Computed values

## SnCd4Mg10Te16 [No. 28]
r²SCAN+rVV10 results
volume: 34.0 A^3/atom

## MgRh5In4 [C2/m]
DFT-r2SCAN results
volume: 16.1 A^3/atom

## CuY6Lu5O18 [No. 8]
DFT-r2SCAN results
volume: 14.0 A^3/atom

## WMg3N4 [No. 26]
r²SCAN+rVV10 results
volume: 12.8 A^3/atom